Computed values

| Crystal | System | Functional | Remark | Fermi contact coupling of 27Al at the atom carrying the most spin, charge state +1 [MHz] |
|---|---|---|---|---|
| oxygen vacancy (V_O) close to the interface between amorphous HfO2 and amorphous Al2O3 | 0.9 Å into the amorphous HfO2 from interface 1, at a site bonded to 1 Al + 2 Hf | HSE06 hybrid DFT | one site in one model; this method missed its lab check | 338.9 |